{"compound": "Ba4OF6", "space_group": "P4_2/nmc", "method": "DFT-r2SCAN", "vibrational free energy at 50 K [meV per atom]": 33, "vibrational free energy at 100 K [meV per atom]": 29, "vibrational free energy at 200 K [meV per atom]": 11, "vibrational free energy at 298 K [meV per atom]": -18, "vibrational free energy at 600 K [meV per atom]": -150, "vibrational free energy at 1000 K [meV per atom]": -383}
{"compound": "Cs4SrI6", "space_group": "R-3c", "method": "r2SCAN+rVV10", "vibrational free energy at 50 K [meV per atom]": 8, "vibrational free energy at 100 K [meV per atom]": -6, "vibrational free energy at 200 K [meV per atom]": -48, "vibrational free energy at 298 K [meV per atom]": -103, "vibrational free energy at 600 K [meV per atom]": -317, "vibrational free energy at 1000 K [meV per atom]": -660}
{"compound": "Ho2CuB4O10", "space_group": "P2_1/c", "method": "DFT-r2SCAN", "vibrational free energy at 50 K [meV per atom]": 102, "vibrational free energy at 100 K [meV per atom]": 101, "vibrational free energy at 200 K [meV per atom]": 96, "vibrational free energy at 298 K [meV per atom]": 85, "vibrational free energy at 600 K [meV per atom]": 24, "vibrational free energy at 1000 K [meV per atom]": -107}
{"compound": "WC-type ruthenium monoboride", "method": "DFT-r2SCAN", "vibrational free energy at 50 K [meV per atom]": 72, "vibrational free energy at 100 K [meV per atom]": 72, "vibrational free energy at 200 K [meV per atom]": 66, "vibrational free energy at 298 K [meV per atom]": 53, "vibrational free energy at 600 K [meV per atom]": -22, "vibrational free energy at 1000 K [meV per atom]": -175}
{"compound": "CsLiBr2", "space_group": "P4/nmm", "method": "r2SCAN+rVV10", "vibrational free energy at 50 K [meV per atom]": 20, "vibrational free energy at 100 K [meV per atom]": 12, "vibrational free energy at 200 K [meV per atom]": -19, "vibrational free energy at 298 K [meV per atom]": -61, "vibrational free energy at 600 K [meV per atom]": -234, "vibrational free energy at 1000 K [meV per atom]": -524}
{"compound": "Ta3Si", "space_group": "P4_2/n", "method": "DFT-r2SCAN", "vibrational free energy at 50 K [meV per atom]": 36, "vibrational free energy at 100 K [meV per atom]": 33, "vibrational free energy at 200 K [meV per atom]": 15, "vibrational free energy at 298 K [meV per atom]": -13, "vibrational free energy at 600 K [meV per atom]": -140, "vibrational free energy at 1000 K [meV per atom]": -368}
{"compound": "Cu2HfTeSeS", "space_group": "C2/m", "method": "DFT-r2SCAN", "vibrational free energy at 50 K [meV per atom]": 28, "vibrational free energy at 100 K [meV per atom]": 23, "vibrational free energy at 200 K [meV per atom]": 1, "vibrational free energy at 298 K [meV per atom]": -31, "vibrational free energy at 600 K [meV per atom]": -175, "vibrational free energy at 1000 K [meV per atom]": -424}
{"compound": "Ba2PCl", "space_group": "R-3m", "method": "r2SCAN+rVV10", "vibrational free energy at 50 K [meV per atom]": 21, "vibrational free energy at 100 K [meV per atom]": 15, "vibrational free energy at 200 K [meV per atom]": -12, "vibrational free energy at 298 K [meV per atom]": -50, "vibrational free energy at 600 K [meV per atom]": -212, "vibrational free energy at 1000 K [meV per atom]": -486}
{"compound": "ε-vanadium oxyphosphate", "space_group": "Cc", "method": "DFT-r2SCAN", "vibrational free energy at 50 K [meV per atom]": 94, "vibrational free energy at 100 K [meV per atom]": 93, "vibrational free energy at 200 K [meV per atom]": 86, "vibrational free energy at 298 K [meV per atom]": 73, "vibrational free energy at 600 K [meV per atom]": 4, "vibrational free energy at 1000 K [meV per atom]": -139}
{"compound": "La3BS6", "space_group": "Cmc2_1", "method": "DFT-r2SCAN", "vibrational free energy at 50 K [meV per atom]": 41, "vibrational free energy at 100 K [meV per atom]": 37, "vibrational free energy at 200 K [meV per atom]": 21, "vibrational free energy at 298 K [meV per atom]": -5, "vibrational free energy at 600 K [meV per atom]": -127, "vibrational free energy at 1000 K [meV per atom]": -346}
{"compound": "NiS6F2", "space_group": "C2/m", "method": "r2SCAN+rVV10", "vibrational free energy at 50 K [meV per atom]": 48, "vibrational free energy at 100 K [meV per atom]": 45, "vibrational free energy at 200 K [meV per atom]": 30, "vibrational free energy at 298 K [meV per atom]": 6, "vibrational free energy at 600 K [meV per atom]": -107, "vibrational free energy at 1000 K [meV per atom]": -313}
{"compound": "Sr2HfSnO6", "space_group": "P21/c", "method": "DFT-r2SCAN", "vibrational free energy at 50 K [meV per atom]": 57, "vibrational free energy at 100 K [meV per atom]": 55, "vibrational free energy at 200 K [meV per atom]": 44, "vibrational free energy at 298 K [meV per atom]": 24, "vibrational free energy at 600 K [meV per atom]": -74, "vibrational free energy at 1000 K [meV per atom]": -261}
{"compound": "neodymium hydroxychloride (Nd(OH)2Cl)", "space_group": "P2_1/m", "method": "DFT-r2SCAN", "vibrational free energy at 50 K [meV per atom]": 135, "vibrational free energy at 100 K [meV per atom]": 133, "vibrational free energy at 200 K [meV per atom]": 124, "vibrational free energy at 298 K [meV per atom]": 107, "vibrational free energy at 600 K [meV per atom]": 25, "vibrational free energy at 1000 K [meV per atom]": -133}
{"compound": "ZrTi2Ni9", "space_group": "R-3m", "method": "DFT-r2SCAN", "vibrational free energy at 50 K [meV per atom]": 38, "vibrational free energy at 100 K [meV per atom]": 36, "vibrational free energy at 200 K [meV per atom]": 23, "vibrational free energy at 298 K [meV per atom]": -1, "vibrational free energy at 600 K [meV per atom]": -115, "vibrational free energy at 1000 K [meV per atom]": -326}
{"compound": "Ca4AsNTe", "space_group": "Cmcm", "method": "r2SCAN+rVV10", "vibrational free energy at 50 K [meV per atom]": 35, "vibrational free energy at 100 K [meV per atom]": 31, "vibrational free energy at 200 K [meV per atom]": 13, "vibrational free energy at 298 K [meV per atom]": -16, "vibrational free energy at 600 K [meV per atom]": -147, "vibrational free energy at 1000 K [meV per atom]": -379}
{"compound": "YAuGe", "space_group": "P6_3mc", "method": "DFT-r2SCAN", "vibrational free energy at 50 K [meV per atom]": 22, "vibrational free energy at 100 K [meV per atom]": 16, "vibrational free energy at 200 K [meV per atom]": -10, "vibrational free energy at 298 K [meV per atom]": -48, "vibrational free energy at 600 K [meV per atom]": -207, "vibrational free energy at 1000 K [meV per atom]": -477}